Simulation summary

first transition state (TS1) in the aqueous reaction of H2O with InCl2(H2O)-PH2 (InP model cluster, In-P bond cleavage), 3 further explicit waters, in pure water, hydrolysis; at this point: H transfer by B3LYP-D4/C-PCM => indium–phosphorus separation along the bond to the leaving group 2.532 angstrom, modulus of the imaginary frequency ω_i 994 cm-1
(10-10)-oriented 180° domain wall in Al0.667Sc0.333N with the wurtzite structure, the zigzag inversion boundary IDB*, one random arrangement of 216 sites by r²SCAN on r²SCAN+rVV10 geometries (remark: not checked against measurements) => wall energy 163 mJ/m², average activation energy per unit wall area for moving a flat domain wall by one step 344 mJ/m²
a free-standing (101) film of 8 cation layers cut from polar orthorhombic (Pca21) Hf0.5Zr0.5O2, polar axis c, Hf and Zr in alternate planes, with 4 H2O taken up on each face per 37 Å² cell by one-shot HSE06 on r²SCAN+rVV10 orbitals and geometries (remark: this method missed its lab check; it may have no barrier to the lower form; some molecules are loosely bound and turn easily; sensitive to the arrangement of H; only metastable; the k-mesh can miss a band edge) => depth of the bulk valence band maximum below the vacuum level of the positive polar face 5.16 eV, ionization energy from the bulk VBM at the negative polar surface 7.40 eV
amorphous oxide with a metal composition of In:Ga:Zn = 4:2:3, In atom (bonded to 5 O; 2.52 Å from the defect) at an O vacancy holding two H (charge +2; as one H on metal and a hydroxyl; the missing O was bonded to 1 In, 1 Ga and 2 Zn; nearest metals Ga at 1.8 Å, Zn at 2.1 Å, In at 2.5 Å, Zn at 2.9 Å and Zn at 3.5 Å) by r²SCAN (remark: such values missed their lab check, which had only other elements; a learned potential made the glass) => ¹¹⁵In quadrupolar coupling constant C_Q 234 MHz, η_Q 0.81
amorphous HfO2 film surface with an areal OH density of 6.7/nm², reaction Hf(NMe2)4 → HfC8H24N4(H)* (in which the surface's O-H bond parts, with what it took from the surface in brackets; Hf(NMe2)4 = tetrakis(dimethylamido)hafnium) at a full inhibitor layer of methanesulfonic acid (bound by MeSO3H + OH* → CH3SO3* + H2O; 4.2 per nm²), 1.19 nm² cell by rev-vdW-DF2//r²SCAN+rVV10 (remark: not checked against measurements; a product has no bond to the surface, and might desorb; one patch of a glass that a learned potential made; other bonds change too) => energy of the adsorbed products relative to the separated reactants -0.48 eV
amorphous Si3N4 with 4.3 NH2 and 4.3 NH per nm², reaction N-H* + SiHCl3 → N-SiHCl2* + HCl, 1.16 nm² cell by r²SCAN+rVV10 (remark: its edge-sharing tetrahedra may be unusually reactive; one patch of a glass that a learned potential made; the slab has a lower form) => Si–N bond length of the newly formed bond in the product 1.68 angstrom
(10-10)-oriented 180° domain wall in BeO with the wurtzite structure, the zigzag inversion boundary IDB*, at +2% biaxial strain across the polar axis by HSE06 on r²SCAN+rVV10 geometries (remark: not checked against measurements) => wall energy 190.3 mJ/m², barrier to domain-wall propagation by one step, whole wall moving together 459.8 mJ/m²
amorphous Si28B6P4O75 (BPSG, 3 B : 2 P : 14 Si), reaction Si-O + H2O → Si-OH + H-O of one molecule with one Si-O bond, at one 1.62 Å bond picked for a low transition state, with the attacked Si bonded to 4 O, and the leaving O to 2 Si at an angle of 133° to the bond by PBE0-D3(BJ) on r²SCAN+rVV10 geometries (remark: not checked against measurements; the glass is a bond-switching model) => pre-reactive complex energy relative to the separated reactants (free molecule and empty glass) -0.91 eV
hydroxylated ZrO2(-111) in the monoclinic phase, with 4.5 bridging OH/nm², reaction O-H* + Hf(NMe2)4 → O-Hf(NMe2)3* + HNMe2 (Hf(NMe2)4 = tetrakis(dimethylamido)hafnium) at a full inhibitor layer of trimethoxy(propyl)silane (bound by Si(nPr)(OMe)3 + H* → SiC5H13O2* + CH4O; 2.3 per nm²), less one molecule per cell,, 1.33 nm² cell, gas at 10 Pa by transition-state theory on optB88-vdW//r²SCAN+rVV10 (remark: not checked against measurements; with estimated vibrations) => Arrhenius activation energy of the surface reaction starting from the adsorbed state at 250 °C 0.27 eV, log10 of the rate constant from the adsorbed state in s⁻¹ at 250 °C 10.5, log10 of the backward rate constant (s⁻¹) at 250 °C 6.3, lg of the reactive collision probability at the surface at 250 °C 0.0
decomposition of surface-bound CH3CHCH2 to surface-bound CH2CHCH2 and hydrogen adatom on Co(0001) by optB88-vdW//rev-vdW-DF2 (remark: the same calculation in rev-vdW-DF2 missed its lab check) => reaction barrier measured from the adsorbed reactant 0.60 eV, TS energy vs. gas-phase reactant -0.46 eV
clean TiN (100) facet, reaction Mo(cht)(CO)3 → Mo(cht)(CO)2* + CO* (Mo(cht)(CO)3 = tricarbonyl(cycloheptatriene)molybdenum), 1.16 nm² cell, gas at 10 Pa by transition-state theory on rev-vdW-DF2//r²SCAN+rVV10 (remark: this method missed its lab check on sticking probabilities; the adsorbed molecule has a nearly broken bond) => Arrhenius activation energy of the surface reaction starting from the adsorbed state at 250 °C 1.26 eV, log10 of the rate constant from the adsorbed state in s⁻¹ at 250 °C 0.2, log10 of the one-way (forward) rate per site in s⁻¹ at 250 °C, with no reverse reaction 0.2
clean Ru(0001), (cyclopentadienyl)tris(dimethylamido)hafnium adsorbed on a full inhibitor layer of thiophene (bound by thiophene → C4H4S*; 2.5 per nm²), 1.57 nm² cell, gas at 10 Pa by transition-state theory on rev-vdW-DF2//r²SCAN+rVV10 (remark: not checked against measurements; with estimated vibrations) => base-10 logarithm of the equilibrium fractional coverage of the intact adsorbate at 250 °C, without reactions -8.1